formula; space group; system; method; work function [eV]
rhombohedral PdBa2Ge (11-20) surface; R3m; 9.0 Å thick film; r2SCAN+SOC; 2.6
PdTiP; -; (001) slab, ca. 11 Å thick, in the ordered crystal's own setting, outermost Ti sites occupied by Hf; optB86b-vdW; 4.0
tetragonal Cr8W (110) surface; I4/mmm; 6.1 Å thick film; DFT (r2SCAN); 4.9
rhombohedral Ni3Si4 (11-20) surface; R-3m; 7.2 Å thick film; DFT (r2SCAN); 5.0
hexagonal ZrPo (10-10) surface; P63/mmc; 9.8 Å thick film; BEEF-vdW; 3.9
tetragonal AlCu3Ni4 (100) surface; I4/mmm; 5.4 Å thick film; N12; 4.5
trigonal Au2Pt7 (10-10) surface; P-31m; 8.4 Å thick film; DFT-PBEsol; 5.4
hexagonal Mn3Ti2Si (10-10) surface; P63/mmc; 8.2 Å thick film; DFT-PBEsol; 4.4